Simulation summary

Crystal & Space group & Method & Result \\
\hline
As7 Co12 Sc2 & No. 174 & r²SCAN & plasma energy 1.47 eV; square root of the mean-square Fermi velocity 1.67 ×10⁵ m/s; ρλ 42.6 ×10⁻¹⁶ Ω m²; plasma frequency along the direction where it is lowest 1.39 eV; maximum plasma frequency 1.61 eV; resistivity scaling figure of merit ρλ for the best axis 34.4 ×10⁻¹⁶ Ω m² \\
Al1 Au2 Zr3 & No. 123 & r²SCAN & plasma energy 5.11 eV; square root of the mean-square Fermi velocity 5.11 ×10⁵ m/s; ρλ 10.6 ×10⁻¹⁶ Ω m²; plasma frequency along the direction where it is lowest 3.44 eV; maximum plasma frequency 5.77 eV; resistivity scaling figure of merit ρλ for the best axis 7.95 ×10⁻¹⁶ Ω m² \\
CoSn2 & Cmce & r²SCAN & plasma energy 2.18 eV; square root of the mean-square Fermi velocity 3.25 ×10⁵ m/s; ρλ 37.5 ×10⁻¹⁶ Ω m²; plasma frequency along the direction where it is lowest 1.22 eV; maximum plasma frequency 2.78 eV; resistivity scaling figure of merit ρλ for the best axis 24.9 ×10⁻¹⁶ Ω m² \\
Ba1 Ce1 Ni1 Se4 & No. 11 & r2SCAN+rVV10 & plasma energy 1.53 eV; square root of the mean-square Fermi velocity 1.99 ×10⁵ m/s; ρλ 62.8 ×10⁻¹⁶ Ω m²; plasma frequency along the direction where it is lowest 0.22 eV; maximum plasma frequency 2.41 eV; resistivity scaling figure of merit ρλ for the best axis 41.5 ×10⁻¹⁶ Ω m² \\
CeFe2Ge2 & I4/mmm & r²SCAN & plasma energy 2.24 eV; square root of the mean-square Fermi velocity 3.02 ×10⁵ m/s; ρλ 31.3 ×10⁻¹⁶ Ω m²; plasma frequency along the direction where it is lowest 1.75 eV; maximum plasma frequency 2.45 eV; resistivity scaling figure of merit ρλ for the best axis 26.0 ×10⁻¹⁶ Ω m² \\
Ba5 Si6 & No. 65 & r²SCAN & plasma energy 2.30 eV; square root of the mean-square Fermi velocity 3.54 ×10⁵ m/s; ρλ 39.0 ×10⁻¹⁶ Ω m²; plasma frequency along the direction where it is lowest 1.15 eV; maximum plasma frequency 3.35 eV; resistivity scaling figure of merit ρλ for the best axis 19.5 ×10⁻¹⁶ Ω m² \\
Bi1 S3 Sc6 Se2 & No. 12 & r²SCAN & plasma energy 3.09 eV; square root of the mean-square Fermi velocity 4.30 ×10⁵ m/s; ρλ 24.0 ×10⁻¹⁶ Ω m²; plasma frequency along the direction where it is lowest 2.27 eV; maximum plasma frequency 3.59 eV; resistivity scaling figure of merit ρλ for the best axis 19.1 ×10⁻¹⁶ Ω m² \\
In5 Mg1 Pd1 & No. 123 & r²SCAN & plasma energy 7.01 eV; square root of the mean-square Fermi velocity 10.9 ×10⁵ m/s; ρλ 11.6 ×10⁻¹⁶ Ω m²; plasma frequency along the direction where it is lowest 6.66 eV; maximum plasma frequency 7.18 eV; resistivity scaling figure of merit ρλ for the best axis 11.2 ×10⁻¹⁶ Ω m² \\
Fe1 Ni7 Rh2 & No. 2 & r²SCAN & plasma energy 4.45 eV; square root of the mean-square Fermi velocity 3.10 ×10⁵ m/s; ρλ 10.3 ×10⁻¹⁶ Ω m²; plasma frequency along the direction where it is lowest 4.13 eV; maximum plasma frequency 4.93 eV; resistivity scaling figure of merit ρλ for the best axis 9.46 ×10⁻¹⁶ Ω m² \\
As1 B2 In1 Nb4 & No. 187 & r²SCAN & plasma energy 2.12 eV; square root of the mean-square Fermi velocity 3.05 ×10⁵ m/s; ρλ 40.7 ×10⁻¹⁶ Ω m²; plasma frequency along the direction where it is lowest 2.10 eV; maximum plasma frequency 2.16 eV; resistivity scaling figure of merit ρλ for the best axis 36.3 ×10⁻¹⁶ Ω m² \\
CaLa2Si2 & P4/mbm & r²SCAN & plasma energy 2.08 eV; square root of the mean-square Fermi velocity 3.67 ×10⁵ m/s; ρλ 43.1 ×10⁻¹⁶ Ω m²; plasma frequency along the direction where it is lowest 2.07 eV; maximum plasma frequency 2.08 eV; resistivity scaling figure of merit ρλ for the best axis 41.1 ×10⁻¹⁶ Ω m² \\
Ag5 Al1 & No. 10 & r²SCAN & plasma energy 7.43 eV; square root of the mean-square Fermi velocity 11.7 ×10⁵ m/s; ρλ 10.9 ×10⁻¹⁶ Ω m²; plasma frequency along the direction where it is lowest 7.10 eV; maximum plasma frequency 7.70 eV; resistivity scaling figure of merit ρλ for the best axis 10.5 ×10⁻¹⁶ Ω m² \\
SrCuBi2 & P4/nmm & r2SCAN+rVV10 & plasma energy 4.35 eV; square root of the mean-square Fermi velocity 6.39 ×10⁵ m/s; ρλ 18.7 ×10⁻¹⁶ Ω m²; plasma frequency along the direction where it is lowest 2.26 eV; maximum plasma frequency 5.08 eV; resistivity scaling figure of merit ρλ for the best axis 14.2 ×10⁻¹⁶ Ω m² \\
Au6 Ba2 Cu1 Si1 & No. 166 & r²SCAN & plasma energy 4.20 eV; square root of the mean-square Fermi velocity 5.99 ×10⁵ m/s; ρλ 18.2 ×10⁻¹⁶ Ω m²; plasma frequency along the direction where it is lowest 3.12 eV; maximum plasma frequency 4.65 eV; resistivity scaling figure of merit ρλ for the best axis 15.1 ×10⁻¹⁶ Ω m² \\
In6 Sr5 & No. 187 & r²SCAN & plasma energy 2.73 eV; square root of the mean-square Fermi velocity 4.83 ×10⁵ m/s; ρλ 34.2 ×10⁻¹⁶ Ω m²; plasma frequency along the direction where it is lowest 2.63 eV; maximum plasma frequency 2.77 eV; resistivity scaling figure of merit ρλ for the best axis 33.5 ×10⁻¹⁶ Ω m² \\
Al2 Ba3 Pt7 & No. 166 & r²SCAN & plasma energy 3.25 eV; square root of the mean-square Fermi velocity 4.70 ×10⁵ m/s; ρλ 23.7 ×10⁻¹⁶ Ω m²; plasma frequency along the direction where it is lowest 2.81 eV; maximum plasma frequency 3.97 eV; resistivity scaling figure of merit ρλ for the best axis 16.8 ×10⁻¹⁶ Ω m² \\
Ti1 Zn3 Zr12 & No. 123 & r²SCAN & plasma energy 2.59 eV; square root of the mean-square Fermi velocity 2.38 ×10⁵ m/s; ρλ 18.9 ×10⁻¹⁶ Ω m²; plasma frequency along the direction where it is lowest 2.37 eV; maximum plasma frequency 2.69 eV; resistivity scaling figure of merit ρλ for the best axis 17.0 ×10⁻¹⁶ Ω m² \\
As1 Ca8 Sb5 & No. 82 & r2SCAN+rVV10 & plasma energy 1.92 eV; square root of the mean-square Fermi velocity 2.44 ×10⁵ m/s; ρλ 37.1 ×10⁻¹⁶ Ω m²; plasma frequency along the direction where it is lowest 1.85 eV; maximum plasma frequency 1.96 eV; resistivity scaling figure of merit ρλ for the best axis 35.0 ×10⁻¹⁶ Ω m² \\
Bi1 Rh2 Te2 & No. 194 & r2SCAN+rVV10 & plasma energy 4.28 eV; square root of the mean-square Fermi velocity 6.34 ×10⁵ m/s; ρλ 17.5 ×10⁻¹⁶ Ω m²; plasma frequency along the direction where it is lowest 3.01 eV; maximum plasma frequency 4.79 eV; resistivity scaling figure of merit ρλ for the best axis 13.8 ×10⁻¹⁶ Ω m² \\
ScNbZn17 & R3m & r²SCAN & plasma energy 3.23 eV; square root of the mean-square Fermi velocity 4.75 ×10⁵ m/s; ρλ 24.1 ×10⁻¹⁶ Ω m²; plasma frequency along the direction where it is lowest 3.13 eV; maximum plasma frequency 3.42 eV; resistivity scaling figure of merit ρλ for the best axis 23.2 ×10⁻¹⁶ Ω m² \\
Ag4 Ca5 & No. 14 & r²SCAN & plasma energy 3.12 eV; square root of the mean-square Fermi velocity 4.35 ×10⁵ m/s; ρλ 23.5 ×10⁻¹⁶ Ω m²; plasma frequency along the direction where it is lowest 2.96 eV; maximum plasma frequency 3.25 eV; resistivity scaling figure of merit ρλ for the best axis 22.5 ×10⁻¹⁶ Ω m² \\
In2Nb3Se4S2 & P-6m2 & r2SCAN+rVV10 & plasma energy 2.00 eV; square root of the mean-square Fermi velocity 3.20 ×10⁵ m/s; ρλ 41.3 ×10⁻¹⁶ Ω m²; plasma frequency along the direction where it is lowest 1.12 eV; maximum plasma frequency 2.32 eV; resistivity scaling figure of merit ρλ for the best axis 31.2 ×10⁻¹⁶ Ω m² \\
Au1 Ga1 Zr6 & No. 200 & r²SCAN & plasma energy 3.19 eV; square root of the mean-square Fermi velocity 2.88 ×10⁵ m/s; ρλ 15.9 ×10⁻¹⁶ Ω m² \\
Ag2 La1 O6 Te1 & No. 14 & r²SCAN & plasma energy 0.84 eV; square root of the mean-square Fermi velocity 1.38 ×10⁵ m/s; ρλ 101 ×10⁻¹⁶ Ω m²; plasma frequency along the direction where it is lowest 0.40 eV; maximum plasma frequency 1.08 eV; resistivity scaling figure of merit ρλ for the best axis 61.7 ×10⁻¹⁶ Ω m² \\
Ir1 La2 Te1 & No. 160 & r2SCAN+rVV10 & plasma energy 2.69 eV; square root of the mean-square Fermi velocity 3.23 ×10⁵ m/s; ρλ 23.1 ×10⁻¹⁶ Ω m²; plasma frequency along the direction where it is lowest 2.68 eV; maximum plasma frequency 2.73 eV; resistivity scaling figure of merit ρλ for the best axis 22.7 ×10⁻¹⁶ Ω m² \\
Mg3 Rh3 Si8 & No. 216 & r²SCAN & plasma energy 2.38 eV; square root of the mean-square Fermi velocity 2.96 ×10⁵ m/s; ρλ 27.1 ×10⁻¹⁶ Ω m² \\
As2 Li1 Pu1 & No. 6 & r²SCAN & plasma energy 0.75 eV; square root of the mean-square Fermi velocity 2.12 ×10⁵ m/s; ρλ 216 ×10⁻¹⁶ Ω m²; plasma frequency along the direction where it is lowest 0.27 eV; maximum plasma frequency 1.15 eV; resistivity scaling figure of merit ρλ for the best axis 98.3 ×10⁻¹⁶ Ω m² \\
Fe4 Rh1 Zr5 & No. 123 & r²SCAN & plasma energy 4.09 eV; square root of the mean-square Fermi velocity 3.84 ×10⁵ m/s; ρλ 13.0 ×10⁻¹⁶ Ω m²; plasma frequency along the direction where it is lowest 2.48 eV; maximum plasma frequency 4.69 eV; resistivity scaling figure of merit ρλ for the best axis 10.0 ×10⁻¹⁶ Ω m² \\
CaPt5P & P4/mmm & r²SCAN & plasma energy 4.41 eV; square root of the mean-square Fermi velocity 6.00 ×10⁵ m/s; ρλ 17.1 ×10⁻¹⁶ Ω m²; plasma frequency along the direction where it is lowest 4.10 eV; maximum plasma frequency 4.55 eV; resistivity scaling figure of merit ρλ for the best axis 16.0 ×10⁻¹⁶ Ω m² \\
Mn1 Rh3 Sb4 Sr2 & No. 115 & r²SCAN & plasma energy 3.62 eV; square root of the mean-square Fermi velocity 4.73 ×10⁵ m/s; ρλ 19.1 ×10⁻¹⁶ Ω m²; plasma frequency along the direction where it is lowest 1.46 eV; maximum plasma frequency 4.31 eV; resistivity scaling figure of merit ρλ for the best axis 13.8 ×10⁻¹⁶ Ω m² \\
Ba2Mg6Al3 & P-62m & r²SCAN & plasma energy 3.15 eV; square root of the mean-square Fermi velocity 4.12 ×10⁵ m/s; ρλ 21.7 ×10⁻¹⁶ Ω m²; plasma frequency along the direction where it is lowest 2.28 eV; maximum plasma frequency 4.41 eV; resistivity scaling figure of merit ρλ for the best axis 11.5 ×10⁻¹⁶ Ω m² \\
Ca2 Ni1 Zn1 & No. 160 & r2SCAN+rVV10 & plasma energy 4.44 eV; square root of the mean-square Fermi velocity 5.78 ×10⁵ m/s; ρλ 15.2 ×10⁻¹⁶ Ω m²; plasma frequency along the direction where it is lowest 4.35 eV; maximum plasma frequency 4.47 eV; resistivity scaling figure of merit ρλ for the best axis 14.9 ×10⁻¹⁶ Ω m² \\